{"compound": "Li2O", "space_group": "Fm-3m", "system": "Cd substituting for Li (CdLi), doped with 3.85% cadmium", "method": "DFT (r2SCAN)", "remark": "doubtful: the cells may differ in a second way, such as a distortion that only some of them made, so their differences needn't come from the stated change", "doped-site bond distance d_avg, averaged over the 4 nearest neighbours [angstrom]": 2.324}
{"compound": "Ag2SnSe3", "space_group": "Fdd2", "method": "MACE-MPA-0 (machine-learned potential)", "E_f [eV per atom]": -0.26}
{"compound": "Ti2NbVO8 (010)", "space_group": "Imm2", "system": "slab thickness = 9.8 Å", "method": "DFT (LDA)", "remark": "doubtful: it includes the strain energy of another functional's geometry", "surface energy [J m-2]": 0.95}
{"compound": "GdYPd6In", "space_group": "P3m1", "method": "DFT (PBEsol)", "average DOS within approximately ±0.4 eV of the Fermi level [states/eV per atom]": 0.412, "spin polarization around the Fermi energy [%]": -8.17, "Hill shear modulus [GPa]": 23.08, "modulus of elasticity (Hill average) [GPa]": 65.18, "largest normal-mode wavenumber at the simulation cell's Brillouin-zone center [cm⁻¹]": 263.7, "highest spin magnetic moment among all atomic sites [μB]": 6.974}
{"compound": "GaAl5Sb6", "space_group": "R3", "system": "neutral Ga-on-Al antisite (site 2 of 3), 48-atom cell", "method": "DFT (PBEsol)", "calculated widest band gap in the vicinity of the Fermi level [eV]": 0.644, "calculated E_LUMO − E_HOMO [eV]": 0.644}
{"compound": "BaSn2F5I", "space_group": "Pmma", "system": "neutral Ba vacancy, 36-atom cell, from the pure elements", "method": "optPBE-vdW", "remark": "doubtful: it includes the strain energy of another functional's geometry", "formation energy E_f [eV]": 9.37}
{"compound": "AuCu2GaS4", "space_group": "I-42m", "system": "neutral S-on-Au antisite (SAu), simulation box of 32 atoms", "method": "hybrid DFT (HSE06)", "average DOS within approximately ±0.4 eV of the Fermi level [states/eV per atom]": 0.455}
{"compound": "HfPt2S6", "space_group": "R-3", "system": "isolated sheet, 1L", "method": "r2SCAN+D3(BJ)-ATM", "EA [eV]": 4.68}
{"compound": "Ba2SrAg", "space_group": "Pnma", "system": "(100) surface, 4.2 Å film", "method": "vdW-DF-cx", "calculated VBM–CBM gap [eV]": 0.00}
{"compound": "TiSi3O8", "space_group": "C2", "method": "TASK", "calculated widest band gap in the vicinity of the Fermi level [eV]": 5.409, "calculated E_LUMO − E_HOMO [eV]": 5.409}
{"compound": "Sc5Ge3", "space_group": "Fmmm", "system": "neutral Sc-site vacancy (VSc) (11-fold site), 32-site supercell, μ_Ge at the Ge-rich limit", "method": "r2SCAN+D3(BJ)-ATM", "formation energy E_f [eV]": 0.89}
{"compound": "AgAl", "space_group": "P4/nmm", "system": "(100) surface, 4.3 Å film", "method": "PET-OMAD-S (machine-learned potential)", "surface energy [J m-2]": 1.20}
{"compound": "CdSn2O2Br2", "system": "N substituting for O in a sheet, 16.7% N", "method": "DFT (LDA)", "total spin magnetic moment of the cell [μB]": 1, "highest spin magnetic moment among all atomic sites [μB]": 0.309}
{"compound": "TaRhCuGa (110)", "space_group": "F-43m", "system": "slab thickness = 10.8 Å", "method": "rMS-RPBEl", "calculated VBM–CBM gap [eV]": 0.00}
{"compound": "Zr4PdAg", "space_group": "P4/mmm", "system": "neutral Zr-site vacancy (VZr) (13-fold site), simulation box of 24 atoms", "method": "DFT (r2SCAN)", "mean radial displacement of the defect's first coordination shell (positive outward) [angstrom]": -0.043, "maximum host-atom displacement [angstrom]": 0.092}
{"compound": "Pt4Cu3Al3", "space_group": "P3m1", "system": "neutral Pt-site vacancy (VPt) (next to 5 Al, 3 Cu and 3 Pt), vs. pure elements, 30 atoms/cell", "method": "r2SCAN+SOC", "formation energy E_f [eV]": 2.33}